Task: estimate the r²SCAN result for TaTiRu3Co3 [P4mm, tetragonal].
Answer: density of states within about 0.2 eV of the Fermi level 1.099 states/eV per atom

Task: estimate the r²SCAN result for Sc2RuPd [P4/mmm, tetragonal] (fixed Sc2RuNi cell) (remark: doubtful: differences from other cells or methods may come from unequal k-meshes, smearings or other settings).
Answer: lowest optical phonon at the zone centre (negative if imaginary) 143.3 cm⁻¹

Task: estimate the r2SCAN+rVV10 result for zinc blende mercury telluride (uniaxial [111] strain of -1%).
Answer: energy relative to the unstrained cell 0.501 meV/atom and uniaxial stress, positive in tension -0.483 GPa

Task: estimate the evGW0@r2SCAN result for CdCN2 [R-3m] (+1% biaxial strain in the (0001) plane, other dimensions held).
Answer: calculated band gap 4.0 eV

Task: estimate the GGA-PBEsol result for ordered CdS0.25Se0.25Te0.5 [Amm2, orthorhombic].
Answer: transverse speed of sound in a polycrystal 1.619 km/s and elastic Debye temperature 174.5 K

Task: estimate the r²SCAN result for Mg2Pd3Sb [P-3m1, trigonal] ((0001)-plane biaxial strain: -2.4%).
Answer: density of states within about 0.2 eV of the Fermi level 0.324 states/eV per atom, energy relative to the unstrained cell 13.75 meV/atom and mean in-plane stress, positive in tension -5.593 GPa

Q: What does r²SCAN give for Ti5Al [Cmmm, orthorhombic]?
A: The density is 4.375 g/cm³, the mean distance to the nearest neighbour is 2.868 Å, the lattice constant a is 4.071 Å, the lattice constant b is 12.26 Å, the lattice constant c is 4.050 Å and the mean distance from the Ti site to its first shell of neighbours is 3.025 Å.

Q: What does MACE-MPA-0 (machine-learned potential) give for GdFe2 [F-43m, cubic]?
A: The volume is 16 Å³/atom.